scalar-relativistic Hartree-Fock run on isolated neutral H–Br diatomic system, most stable electronic state found, E = 0 for the dissociated atoms (remark: not checked against measurements) finished: interaction energy at a separation of 0.25 Å = 448.7 eV, interaction energy at a separation of 0.3 Å = 296.2 eV, interaction energy at a separation of 0.35 Å = 206.8 eV, interaction energy at a separation of 0.4 Å = 150.5 eV, interaction energy at a separation of 0.45 Å = 112.5 eV, interaction energy at a separation of 0.5 Å = 85.27 eV